Computed values

According to r2SCAN meta-GGA, the iron–vacancy complex (Fe_Ga–V_Ga) in GaN (N↑ − N↓ equivalent to 5 μB at q = -1 and 6 μB at q = -2) (remark: may be a broken-symmetry spin state; the spin is unsure) has a total mass-weighted distortion ΔQ (-1/-2) of 1.07 amu^½ Å and a max. atomic displacement, -1/-2 of 0.07 Å.